ZnInGaO4 (R3m), V on Ga's site, ordered model, charge +2, no free-carrier scattering, 1e20 defects/cm³, 300 K, relaxation-time approximation by HSE06 (partly with r²SCAN force constants) + T-matrix and Boltzmann transport (remark: the same calculation in r2SCAN missed its lab check on dopants that give free carriers; the defect's scattering is probably a little low; the real, disordered material conducts heat much less well) → phonon mean free path (below which 50% of the heat is carried) 170 nm